amorphous InGaZnO4 of low density (4.75 g/cm³), O atom (neighbours Ga at 1.83 Å (which has 3 O), In at 2.12 Å (5 O), In at 2.14 Å (6 O); 2.92 Å from the defect) at an O vacancy holding one H (charge 0; as H on metal; the missing O was bonded to 2 Ga and 1 Zn; nearest metals Zn at 1.7 Å, Ga at 1.7 Å, Ga at 2.7 Å, Ga at 3.6 Å and In at 3.8 Å) / LAK on r2SCAN geometries (remark: a learned potential made the glass; it may ionize in a larger cell; this form is never the stable one in HSE06) / s-orbital spin population in the atom's PAW sphere: 0.007 electrons / np↑ − np↓ within the atomic PAW sphere: 0.042 electrons